Calculated properties

CsCeCo2Cl8 (R-3, no. 148) by r2SCAN+U+rVV10 -> net spin moment 0.58 μB/atom
CaCl3F12 (R3c, no. 161) by r2SCAN -> net spin moment 0.06 μB/atom